At the HSE06 level, NiC4N6 (P42/mnm) shows an ε∞ of 2.75, a refractive index (RI) of 1.66, a linear birefringence of 0.425, a R (below Eg) of 0.061 and an electronic polarizability of 14.2 Å³ per formula unit.
According to HSE06, CaLaMgTaO6 (Pc) has an ε∞ of 3.94, a refractive index (RI) of 1.99, a linear birefringence of 0.025, a R (below Eg) of 0.109 and an electronic polarizability of 14.6 Å³ per formula unit.
At the r2SCAN and HSE06 level, Nd3MnGaS7 (neodymium manganese gallium sulfide) (P63, hexagonal) shows an ε∞ of 6.46, a vibrational part of the static dielectric constant of 10.2, a refractive index (RI) of 2.54, a linear birefringence of 0.032, a R (below Eg) of 0.190 and an electronic polarizability of 41.2 Å³ per formula unit.
According to HSE06, B2MoO6Sr (R-3, rhombohedral) has an ε∞ of 3.49, a refractive index (RI) of 1.87, a linear birefringence of 0.199, a R (below Eg) of 0.091 and an electronic polarizability of 12.7 Å³ per formula unit.
At the HSE06 level, B2MnO16S4 (P21/c, monoclinic) shows an ε∞ of 2.40, a refractive index (RI) of 1.55, a linear birefringence of 0.024, a R (below Eg) of 0.046 and an electronic polarizability of 21.4 Å³ per formula unit.
At the HSE06 level, Ag2Mg3F8 (C2/m) shows an ε∞ of 2.11, a refractive index (RI) of 1.45, a linear birefringence of 0.014, a R (below Eg) of 0.034 and an electronic polarizability of 11.3 Å³ per formula unit.
According to r2SCAN and r2SCAN+rVV10, Al2BiSb (aluminum bismuth antimonide) (I-42d, tetragonal) has an ε∞ of 12.0, a vibrational part of the static dielectric constant of 1.37, a refractive index (RI) of 3.47, a linear birefringence of 0.001, a R (below Eg) of 0.305 and an electronic polarizability of 22.9 Å³ per formula unit.
As measured, Na2O5Si2 (P21/c) has a refractive index of 1.51 (monoclinic, at 589 nm, middle principal value). According to HSE06, Na2O5Si2 (P21/c, monoclinic) has an ε∞ of 2.26, a refractive index (RI) of 1.50, a linear birefringence of 0.015, a R (below Eg) of 0.040 and an electronic polarizability of 8.22 Å³ per formula unit.
At the HSE06 level, LaAs2P3 (P21/m) shows an ε∞ of 13.0, a refractive index (RI) of 3.60, a linear birefringence of 0.143, a R (below Eg) of 0.320 and an electronic polarizability of 25.7 Å³ per formula unit.
According to r²SCAN, YWB4 (yttrium tungsten boride) (Pbam, orthorhombic) has an ε∞ of 29.1, a vibrational part of the static dielectric constant of 5.83, a refractive index (RI) of 5.40, a linear birefringence of 0.479, a R (below Eg) of 0.473 and an electronic polarizability of 13.7 Å³ per formula unit.
According to HSE06, B24CMg2 (P-4n2, tetragonal) has an ε∞ of 7.47, a refractive index (RI) of 2.73, a linear birefringence of 0.037, a R (below Eg) of 0.215 and an electronic polarizability of 33.1 Å³ per formula unit.
According to HSE06, Zn2GeSe4 (I-4) has an ε∞ of 6.73, a refractive index (RI) of 2.59, a linear birefringence of 0.011, a R (below Eg) of 0.197 and an electronic polarizability of 26.2 Å³ per formula unit.
According to HSE06, YRhO3 (yttrium rhodium oxide) (Pnma, orthorhombic) has an ε∞ of 6.15, a refractive index (RI) of 2.48, a linear birefringence of 0.101, a R (below Eg) of 0.181 and an electronic polarizability of 8.60 Å³ per formula unit.
At the HSE06 level, LaMnO6SrTa (Pc, monoclinic) shows an ε∞ of 4.22, a refractive index (RI) of 2.05, a linear birefringence of 0.023, a R (below Eg) of 0.119 and an electronic polarizability of 16.4 Å³ per formula unit.
At the PBEsol+U level, Ni5O8 (nickel oxide) (C2/m, monoclinic) shows an ε∞ of 10.5, a vibrational part of the static dielectric constant of 2.96, a refractive index (RI) of 3.24, a linear birefringence of 0.528, a R (below Eg) of 0.279 and an electronic polarizability of 22.5 Å³ per formula unit.
According to HSE06, C4CuN4Ni (Cmcm, orthorhombic) has an ε∞ of 3.07, a refractive index (RI) of 1.75, a linear birefringence of 0.322, a R (below Eg) of 0.075 and an electronic polarizability of 14.1 Å³ per formula unit.
According to PBEsol+U, GeNi2O4 (Fd-3m, cubic) has an ε∞ of 4.68, a vibrational part of the static dielectric constant of 4.66, a refractive index (RI) of 2.16, a linear birefringence of 0.000, a R (below Eg) of 0.135 and an electronic polarizability of 9.21 Å³ per formula unit.
According to r2SCAN+U and HSE06, BF5Mn (C2/c, monoclinic) has an ε∞ of 1.90, a vibrational part of the static dielectric constant of 3.08, a refractive index (RI) of 1.38, a linear birefringence of 0.035, a R (below Eg) of 0.025 and an electronic polarizability of 5.05 Å³ per formula unit.
According to HSE06, BaSrAuAs (barium strontium gold arsenide) (F-43m, cubic) has an ε∞ of 16.2, a refractive index (RI) of 4.02, a linear birefringence of 0.000, a R (below Eg) of 0.362 and an electronic polarizability of 23.2 Å³ per formula unit.
At the r²SCAN level, weberite O7Sb2Sr2 shows an ε∞ of 3.70, a vibrational part of the static dielectric constant of 9.70, a refractive index (RI) of 1.92, a linear birefringence of 0.015, a R (below Eg) of 0.100 and an electronic polarizability of 17.0 Å³ per formula unit.
At the HSE06 level, MgTiRhGa (F-43m) shows an ε∞ of 20.0, a refractive index (RI) of 4.48, a linear birefringence of 0.000, a R (below Eg) of 0.403 and an electronic polarizability of 12.3 Å³ per formula unit.
At the r2SCAN and r2SCAN+rVV10 level, Mg2HgTe3 (magnesium mercury telluride) (Cc, monoclinic) shows an ε∞ of 6.59, a vibrational part of the static dielectric constant of 3.97, a refractive index (RI) of 2.57, a linear birefringence of 0.043, a R (below Eg) of 0.193 and an electronic polarizability of 31.5 Å³ per formula unit.
According to HSE06, FeAlTiO5 (iron aluminum titanium oxide) (Cmc21, orthorhombic) has an ε∞ of 4.35, a refractive index (RI) of 2.08, a linear birefringence of 0.119, a R (below Eg) of 0.124 and an electronic polarizability of 10.9 Å³ per formula unit.
According to HSE06, Ca2Mg2CuP3 (calcium magnesium copper phosphide) (P63/mmc, hexagonal) has an ε∞ of 7.97, a refractive index (RI) of 2.82, a linear birefringence of 0.069, a R (below Eg) of 0.227 and an electronic polarizability of 27.0 Å³ per formula unit.